DFT results

Calculations on Al at the Si site near the SiO2-on-Al0.25Ga0.75N polar-face interfaces (Al0.25Ga0.75N(000-1)/a-SiO2, N face, interface 2, 1.9 Å into a-SiO2, site coordinated by 1 N + 3 O) with TASK (remark: one site in one model; the same calculation in HSE06 missed its lab check) yield a transition level above valence band of Al0.25Ga0.75N (0/-1) of 0.90 eV.